- YMg₅Au₆ [No. 10]: DFT (r2SCAN) absorption of a small sphere in water (400 to 700 nm) 16 μm²/μm³, absorption of a small sphere in water (700 to 1350 nm) 2.2 μm²/μm³
- La₂MgCu₃ [No. 164]: DFT (r2SCAN) absorption of a small sphere in water (400 to 700 nm) 22 μm²/μm³, absorption of a small sphere in water (700 to 1350 nm) 5.9 μm²/μm³